Calculated properties

* Pb2SeTe (R-3m), -0.5% biaxial strain in the (0001) plane: DFT-PBE lowest optical phonon at the zone centre (negative if imaginary) 22.15 cm⁻¹